K2AuO [#58] was studied in DFT (r2SCAN), where its magnetization M equals 0.00 μB/atom. CsHBrCl [#46] was studied in hybrid DFT (HSE06), where its calculated electronic band gap equals 5.86 eV. Ca3MnN3 [#63] was studied in DFT (r2SCAN), where its calculated direct band gap equals 0.71 eV. La3AlC [#221] was studied in DFT (PBE), where its magnetization M equals 0.00 μB/atom. Within DFT (PBE), TbTa2B6 [#191] is found to have a D_calc of 10.79 g/cm3, a decomposition energy ΔEd (compound minus competing phases) of 44 meV atom⁻¹ and a Fermi-level density of states of 0.22 per eV per atom. Mn4RuCu [P4/nmm] was studied in DFT (r2SCAN), where its volume equals 13.6 Å³ per atom. LiFeSi [#11] was studied in r2SCAN+rVV10, where its volume equals 13.4 Å³ per atom. Within r2SCAN+D4, S4I [P2/c] is found to have a heat of formation of 0.01 eV atom⁻¹. LaMn2AsF4 [#47] was studied in hybrid DFT (HSE06), where its bandgap calculated with the HSE06 hybrid functional equals 0.67 eV. Within DFT (r2SCAN), Na2Al2O(BO3)2 [#163] is found to have a heat of formation of -2.77 eV atom⁻¹. Within r2SCAN+rVV10, RbNb3O2N4 [#63] is found to have a D_calc of 4.87 g/cm3, a decomposition energy ΔEd (compound minus competing phases) of 33 meV atom⁻¹ and a cohesive energy per atom of 6.24 eV atom⁻¹. Within hybrid DFT (HSE06), Li2(OH)I [#62] is found to have a calculated electronic band gap of 5.53 eV. PrGa [Cmcm] was studied in DFT (r2SCAN), where its praseodymium d-band DOS at the Fermi level equals 1.07 per eV per Pr atom. Within DD-r2SCANH, SiF4 [#217] is found to have an Eg^dir − Eg (DD-r2SCANH) of 0.70 eV. Within r2SCAN+rVV10, CoPt3Sn2Se12 [#10] is found to have a Se-p fraction of N(EF) of 80 %. CsGaCl4 [#9] was studied in hybrid DFT (HSE06), where its calculated direct band gap equals 5.81 eV.